DFT results

* ZrN, (10-10) film, about 11 Å thick, with As for the outermost N: DFT-PBEsol ⟨dNN⟩ 2.338 angstrom, thickness d from the bottommost to the topmost atom 11.68 angstrom, substituent–host nearest-neighbor distance in the film 2.760 angstrom
* ordered Sc₀.₅In₀.₅N (space group P3m1), (11-20) facet, d_slab = 7.1 Å: DFT-PBEsol valence band maximum below the vacuum level 4.6 eV
* ilmenite NaSbO₃ (space group R-3), (11-20) facet, d_slab = 8.0 Å: DFT-PBEsol surface energy per unit area 1.1 J m⁻²
* Nb₂WCN₂ (space group P3m1), point defect V_Nb× (next to 3 C and 3 N), 24-site supercell, all Δμ = 0 relative to the elemental phases: PET-OMAD-S (machine-learned potential) E_form 3.9 eV